DFT results

Hf2PbC (P63/mmc), r2SCAN structure | PBEsol + Boltzmann transport with a constant mean free path (remark: the same calculation in r2SCAN missed its lab check; so anisotropic that a polycrystal's value can lie far from the mean) | 1/(e·abs(mean R_H)) at 295 K: 3.55 ×10²² cm⁻³ | Hall mobility at 295 K divided by the mean free path in nm: 1.31 cm²/Vs
Sn2CuLi2 (I41/amd), r2SCAN-optimized geometry | LAK + Boltzmann transport with a constant mean free path (remark: the same calculation in r2SCAN missed its lab check) | 1/(e·abs(mean R_H)) at 295 K: 1.26 ×10²² cm⁻³ | Hall mobility at 295 K divided by the mean free path in nm: 2.96 cm²/Vs
Heusler ScPd2Sn (Fm-3m), r2SCAN structure | HSE06 + Boltzmann transport with a constant mean free path (remark: the same calculation in r2SCAN missed its lab check) | 1/(e·abs(mean R_H)) at 295 K: 1.75 ×10²² cm⁻³ | Hall mobility at 295 K divided by the mean free path in nm: 2.61 cm²/Vs
Zr5Sb3P (P63/mcm), r2SCAN structure | r2SCAN + Boltzmann transport with a constant mean free path (remark: this method missed its lab check) | 1/(e·abs(mean R_H)) at 295 K: 1.07 ×10²² cm⁻³ | Hall mobility at 295 K divided by the mean free path in nm: 3.01 cm²/Vs
Sn2Cu2La (P4/nmm), r2SCAN-optimized geometry | PBEsol + Boltzmann transport with a constant mean free path (remark: the same calculation in r2SCAN missed its lab check) | 1/(e·abs(mean R_H)) at 295 K: 1.97 ×10²² cm⁻³ | Hall mobility at 295 K divided by the mean free path in nm: 1.84 cm²/Vs
NiAs-type BiPt (P63/mmc), r2SCAN-optimized geometry | HSE06 + Boltzmann transport with a constant mean free path (remark: the same calculation in r2SCAN missed its lab check) | 1/(e·abs(mean R_H)) at 295 K: 4.89 ×10²² cm⁻³ | Hall mobility at 295 K divided by the mean free path in nm: 1.29 cm²/Vs
TlPt5P (P4/mmm), r2SCAN-optimized geometry | r2SCAN + Boltzmann transport with a constant mean free path (remark: this method missed its lab check) | 1/(e·abs(mean R_H)) at 295 K: 1.08 ×10²² cm⁻³ | Hall mobility at 295 K divided by the mean free path in nm: 2.18 cm²/Vs
Ti5Si3 (P63/mcm), r2SCAN-optimized geometry | LAK + Boltzmann transport with a constant mean free path (remark: the same calculation in r2SCAN missed its lab check) | 1/(e·abs(mean R_H)) at 295 K: 10.6 ×10²² cm⁻³ | Hall mobility at 295 K divided by the mean free path in nm: 0.267 cm²/Vs
Nb3SnS6 (P6322), r2SCAN-optimized geometry | r2SCAN + SOC + Boltzmann transport with a constant mean free path (remark: the same calculation in r2SCAN missed its lab check; so anisotropic that a polycrystal's value can lie far from the mean) | 1/(e·abs(mean R_H)) at 295 K: 0.589 ×10²² cm⁻³ | Hall mobility at 295 K divided by the mean free path in nm: 2.84 cm²/Vs
In2PtCa (Cmcm), geometry optimized at the r²SCAN level, axis convention a < c < b | r2SCAN + Boltzmann transport with a constant mean free path (remark: this method missed its lab check; the bands' parts of the mean Hall coefficient nearly cancel, so unequal scattering could change even its sign) | 1/(e·abs(mean R_H)) at 295 K: 23.0 ×10²² cm⁻³ | Hall mobility at 295 K divided by the mean free path in nm: 0.175 cm²/Vs
Cd4Pt2Sr (P42/mnm), r2SCAN-optimized geometry | HSE06 + Boltzmann transport with a constant mean free path (remark: the same calculation in r2SCAN missed its lab check) | 1/(e·abs(mean R_H)) at 295 K: 20.2 ×10²² cm⁻³ | Hall mobility at 295 K divided by the mean free path in nm: 0.207 cm²/Vs
AgTi2 (I4/mmm), r2SCAN-optimized geometry | PBEsol + Boltzmann transport with a constant mean free path (remark: the same calculation in r2SCAN missed its lab check) | 1/(e·abs(mean R_H)) at 295 K: 6.05 ×10²² cm⁻³ | Hall mobility at 295 K divided by the mean free path in nm: 0.745 cm²/Vs
Ir2Ca2Si (C2/c), r2SCAN-relaxed structure, b < c < a | PBEsol + Boltzmann transport with a constant mean free path (remark: the same calculation in r2SCAN missed its lab check; so anisotropic that a polycrystal's value can lie far from the mean) | 1/(e·abs(mean R_H)) at 295 K: 1.19 ×10²² cm⁻³ | Hall mobility at 295 K divided by the mean free path in nm: 1.36 cm²/Vs
B2 RhSc (Pm-3m), r2SCAN-optimized geometry | r2SCAN + Boltzmann transport with a constant mean free path (remark: this method missed its lab check; the bands' parts of the mean Hall coefficient nearly cancel, so unequal scattering could change even its sign) | 1/(e·abs(mean R_H)) at 295 K: 4.06 ×10²² cm⁻³ | Hall mobility at 295 K divided by the mean free path in nm: 0.881 cm²/Vs
BaPd2As2 (P4/mmm), r2SCAN structure | r2SCAN + SOC + Boltzmann transport with a constant mean free path (remark: the same calculation in r2SCAN missed its lab check) | 1/(e·abs(mean R_H)) at 295 K: 3.77 ×10²² cm⁻³ | Hall mobility at 295 K divided by the mean free path in nm: 0.738 cm²/Vs
TaRhTe4 (Pmn21), r2SCAN structure, axes a < b < c | PBEsol + Boltzmann transport with a constant mean free path (remark: the same calculation in r2SCAN missed its lab check; without dispersion, so weakly bound layers or chains may lie too far apart; so anisotropic that a polycrystal's value can lie far from the mean) | 1/(e·abs(mean R_H)) at 295 K: 0.200 ×10²² cm⁻³ | Hall mobility at 295 K divided by the mean free path in nm: 2.15 cm²/Vs
NbRhP (Pnma), r2SCAN structure, axes b < a < c | r2SCAN + SOC + Boltzmann transport with a constant mean free path (remark: the same calculation in r2SCAN missed its lab check) | 1/(e·abs(mean R_H)) at 295 K: 2.27 ×10²² cm⁻³ | Hall mobility at 295 K divided by the mean free path in nm: 1.64 cm²/Vs
Lu5Si3 (P63/mcm), r2SCAN-optimized geometry | PBEsol + Boltzmann transport with a constant mean free path (remark: the same calculation in r2SCAN missed its lab check) | 1/(e·abs(mean R_H)) at 295 K: 0.511 ×10²² cm⁻³ | Hall mobility at 295 K divided by the mean free path in nm: 3.58 cm²/Vs
Pt2B (P63/mmc), r2SCAN-optimized geometry | r2SCAN + SOC + Boltzmann transport with a constant mean free path (remark: the same calculation in r2SCAN missed its lab check; the lattice has imaginary phonons at 295 K in one or more functionals) | 1/(e·abs(mean R_H)) at 295 K: 4.69 ×10²² cm⁻³ | Hall mobility at 295 K divided by the mean free path in nm: 1.40 cm²/Vs
fluorite-type Ga2Au, r2SCAN-optimized geometry | PBEsol + Boltzmann transport with a constant mean free path (remark: the same calculation in r2SCAN missed its lab check) | 1/(e·abs(mean R_H)) at 295 K: 46.7 ×10²² cm⁻³ | Hall mobility at 295 K divided by the mean free path in nm: 0.130 cm²/Vs
YNiB4 (I4/mmm), r2SCAN structure | LAK + Boltzmann transport with a constant mean free path (remark: the same calculation in r2SCAN missed its lab check) | 1/(e·abs(mean R_H)) at 295 K: 1.39 ×10²² cm⁻³ | Hall mobility at 295 K divided by the mean free path in nm: 1.97 cm²/Vs
In7SrK2 (Cmcm), crystal structure from r²SCAN, cell edges a, b, c in order of increasing length | HSE06 + Boltzmann transport with a constant mean free path (remark: the same calculation in r2SCAN missed its lab check) | 1/(e·abs(mean R_H)) at 295 K: 1.01 ×10²² cm⁻³ | Hall mobility at 295 K divided by the mean free path in nm: 1.44 cm²/Vs
WAs2 (C2/m), r2SCAN-relaxed structure, b < c < a | LAK + Boltzmann transport with a constant mean free path (remark: the same calculation in r2SCAN missed its lab check; so anisotropic that a polycrystal's value can lie far from the mean) | 1/(e·abs(mean R_H)) at 295 K: 4.84 ×10²² cm⁻³ | Hall mobility at 295 K divided by the mean free path in nm: 0.513 cm²/Vs
Nb5N6 (P63/mcm), r2SCAN structure | PBEsol + Boltzmann transport with a constant mean free path (remark: the same calculation in r2SCAN missed its lab check) | 1/(e·abs(mean R_H)) at 295 K: 1.46 ×10²² cm⁻³ | Hall mobility at 295 K divided by the mean free path in nm: 2.36 cm²/Vs
Hf2Pt3 (I4/mmm), r2SCAN structure | HSE06 + Boltzmann transport with a constant mean free path (remark: the same calculation in r2SCAN missed its lab check; the lattice has imaginary phonons at 295 K in one or more functionals) | 1/(e·abs(mean R_H)) at 295 K: 5.65 ×10²² cm⁻³ | Hall mobility at 295 K divided by the mean free path in nm: 0.816 cm²/Vs
Ru5Nb3B2 (P4/mbm), r2SCAN-optimized geometry | LAK + Boltzmann transport with a constant mean free path (remark: the same calculation in r2SCAN missed its lab check; so anisotropic that a polycrystal's value can lie far from the mean) | 1/(e·abs(mean R_H)) at 295 K: 0.191 ×10²² cm⁻³
Laves phase Bi2Cs, r2SCAN-optimized geometry | LAK + Boltzmann transport with a constant mean free path (remark: the same calculation in r2SCAN missed its lab check; without dispersion, so weakly bound layers or chains may lie too far apart) | 1/(e·abs(mean R_H)) at 295 K: 14.1 ×10²² cm⁻³ | Hall mobility at 295 K divided by the mean free path in nm: 0.292 cm²/Vs
B11 AuTi, r2SCAN-optimized geometry | PBEsol + Boltzmann transport with a constant mean free path (remark: the same calculation in r2SCAN missed its lab check; so anisotropic that a polycrystal's value can lie far from the mean) | 1/(e·abs(mean R_H)) at 295 K: 10.3 ×10²² cm⁻³ | Hall mobility at 295 K divided by the mean free path in nm: 0.434 cm²/Vs
Tl2PdSe2 (Pbam), r2SCAN structure, axes c < a < b | r2SCAN + Boltzmann transport with a constant mean free path (remark: this method missed its lab check; without dispersion, so weakly bound layers or chains may lie too far apart; its Fermi surface is small, so slight doping could change this greatly; it has a gap, or nearly one, in some functional, so may be no metal; so anisotropic that a polycrystal's value can lie far from the mean) | 1/(e·abs(mean R_H)) at 295 K: 0.00929 ×10²² cm⁻³ | Hall mobility at 295 K divided by the mean free path in nm: 9.08 cm²/Vs
cubic Laves phase LuAl2 (Fd-3m), r2SCAN-optimized geometry | PBEsol + Boltzmann transport with a constant mean free path (remark: the same calculation in r2SCAN missed its lab check) | 1/(e·abs(mean R_H)) at 295 K: 2.41 ×10²² cm⁻³ | Hall mobility at 295 K divided by the mean free path in nm: 1.86 cm²/Vs
Cs (Im-3m), r2SCAN-optimized geometry | r2SCAN + SOC + Boltzmann transport with a constant mean free path (remark: the same calculation in r2SCAN missed its lab check) | 1/(e·abs(mean R_H)) at 295 K: 0.816 ×10²² cm⁻³ | Hall mobility at 295 K divided by the mean free path in nm: 2.44 cm²/Vs
Ba2MgIr4Ge4 (Cmcm), r2SCAN structure, axes b < a < c | r2SCAN + Boltzmann transport with a constant mean free path (remark: this method missed its lab check; so anisotropic that a polycrystal's value can lie far from the mean) | 1/(e·abs(mean R_H)) at 295 K: 0.664 ×10²² cm⁻³ | Hall mobility at 295 K divided by the mean free path in nm: 2.76 cm²/Vs